According to hybrid DFT (HSE06), wurtzite Al$_{0.75}$Sc$_{0.25}$N with substitutional Mg (4.17% of cations) and substitutional O (4.17% of anions) (zero stress, one Al$_{34}$Sc$_{12}$Mg$_2$N$_{46}$O$_2$ special quasirandom structure (SQS)) (remark: the same calculation in r2SCAN+rVV10 missed its lab check) has an electromechanical coupling kt² of 18.2 %.

According to DFT (PBEsol), Ca-substituted wurtzite ZnO (8.33% cation-site substitution) ((0001) film, -1% epitaxial strain, one Zn$_{44}$Ca$_4$O$_{48}$ SQS supercell) (remark: not checked against measurements) has an electromechanical coupling kt² of 7.3 %.

According to DFT-LDA, wurtzite Zn$_{0.67}$Mg$_{0.33}$O doped with Hf (4.17% of cation sites), charge-compensated by cation vacancies (4.17% of cation sites) (zero stress, one Zn$_{28}$Mg$_{16}$Hf$_2$O$_{48}$ special quasirandom structure (SQS)) (remark: not checked against measurements) has an electromechanical coupling kt² of 19.9 %.

According to DFT-LDA, wurtzite AlN doped with Si (6.25% of cation sites), charge-compensated by cation vacancies (2.08% of cation sites) ((0001) film, -2% epitaxial strain, one Al$_{44}$Si$_3$N$_{48}$ SQS supercell) (remark: the same calculation in r2SCAN+rVV10 missed its lab check) has an electromechanical coupling kt² of 4.7 %.

According to DFT (PBEsol), zinc- and zirconium-codoped wurtzite Al$_{0.75}$Sc$_{0.25}$N, with 4.17% and 4.17% of cation sites occupied, respectively (zero stress, one Al$_{32}$Sc$_{12}$Zr$_2$Zn$_2$N$_{48}$ special quasirandom structure (SQS)) (remark: the same calculation in r2SCAN+rVV10 missed its lab check) has an electromechanical coupling kt² of 20.1 %.

At the DFT (PBEsol) level, calcium- and titanium-codoped wurtzite AlN, with 8.33% and 8.33% of cation sites occupied, respectively ((0001) film, -1% epitaxial strain, one Al$_{40}$Ca$_4$Ti$_4$N$_{48}$ SQS supercell) (remark: the same calculation in r2SCAN+rVV10 missed its lab check) shows an electromechanical coupling kt² of 7.1 %.

At the DFT (PBEsol) level, B-substituted wurtzite GaN (8.33% cation-site substitution) ((0001) film, 0% epitaxial strain, one Ga$_{44}$B$_4$N$_{48}$ SQS supercell) (remark: not checked against measurements) shows an electromechanical coupling kt² of 0.9 %.

According to hybrid DFT (HSE06), zinc- and hafnium-codoped wurtzite GaN, with 16.7% and 16.7% of cation sites occupied, respectively (zero stress, one Ga$_{32}$Zn$_8$Hf$_8$N$_{48}$ special quasirandom structure (SQS)) (remark: not checked against measurements) has an electromechanical coupling kt² of 6.9 %.

According to DFT (r2SCAN), wurtzite Al0.75Sc0.25N with O on 6.25% of the anion sites and compensating vacancies on 2.08% of the cation sites ((0001) film at +3% biaxial strain, one quasi-random Al35Sc12N45O3 cell) (remark: the same calculation in r2SCAN+rVV10 missed its lab check) has an electromechanical coupling kt² of 27.0 %.

At the hybrid DFT (HSE06) level, Cd-substituted wurtzite ZnO (33.3% cation-site substitution) (zero stress, one Zn$_{32}$Cd$_{16}$O$_{48}$ special quasirandom structure (SQS)) (remark: not checked against measurements) shows an electromechanical coupling kt² of 9.3 %.

At the hybrid DFT (HSE06) level, wurtzite AlN with Ca on 16.7% of the cation sites and Hf on 16.7% of the cation sites (stress-free, one quasi-random Al32Ca8Hf8N48 cell) (remark: the same calculation in r2SCAN+rVV10 missed its lab check) shows an electromechanical coupling kt² of 8.8 %.

According to DFT-LDA, zinc- and niobium-codoped wurtzite GaN, with 25% and 12.5% of cation sites occupied, respectively (zero stress, one Ga$_{30}$Zn$_{12}$Nb$_6$N$_{48}$ special quasirandom structure (SQS)) (remark: not checked against measurements) has an electromechanical coupling kt² of 3.5 %.

At the r²SCAN+rVV10 level, wurtzite AlN with Mg on 16.7% of the cation sites and Zr on 16.7% of the cation sites ((0001) film at 0% biaxial strain, one quasi-random Al32Mg8Zr8N48 cell) (remark: this method missed its lab check) shows an electromechanical coupling kt² of 17.5 %.

According to DFT (PBEsol), wurtzite AlN with 33.3% Sc on the cation sublattice, the Sc atoms filling neighboring basal planes in turn (Al$_{32}$Sc$_{16}$N$_{48}$ cell at its equilibrium lattice parameters) (remark: the same calculation in r2SCAN+rVV10 missed its lab check) has an electromechanical coupling kt² of 10.4 %.

At the r²SCAN+rVV10 level, wurtzite AlN doped with 25% Y on the cation sites, with the dopants aligned in continuous columns along the c axis (Al$_{36}$Y$_{12}$N$_{48}$ cell at its equilibrium lattice parameters) (remark: this method missed its lab check) shows an electromechanical coupling kt² of 9.8 %.

At the r²SCAN+rVV10 level, Lu-substituted wurtzite Al$_{0.75}$Sc$_{0.25}$N (8.33% cation-site substitution) (zero stress, one Al$_{32}$Sc$_{12}$Lu$_4$N$_{48}$ special quasirandom structure (SQS)) (remark: this method missed its lab check) shows an electromechanical coupling kt² of 18.5 %.